First-principles data

C7H11MnN2O4P (P2_1) by r2SCAN+rVV10 => NN H–O separation 0.98 Å, NN N–H separation 1.02 Å, NN H–C separation 1.08 Å, NN N–C separation 1.34 Å, NN P–O separation 1.52 Å, NN Mn–O separation 2.08 Å
hexagonal La2O3 (P-3m1), chromium-on-lanthanum substitution (CrLa) by r2SCAN with HSE06 band edges => E_ZPL (hole capture, initial charge 0) 3.12 eV, relaxation energy for hole capture in charge state 0 1.37 eV, avg. phonon energy (h⁺ capture at q = 0) 64 meV, Huang–Rhys factor (lower bound) for hole capture in the 0 charge state 21.5, classical barrier for nonradiative hole capture in charge state 0 0.56 eV, free-to-bound emission peak (radiative hole capture, initial q = 0) 1.76 eV
Ba2ZnS3 (Pnma), (001) surface, ending in Zn over S, from the bulk band edges by r2SCAN+rVV10 => IP 5.6 eV
Fe3Ca3N5 (100) (P-1), outermost layer N, subsurface Ca by r2SCAN => sphere-integrated magnetic moment of the topmost iron atoms 2.07 μB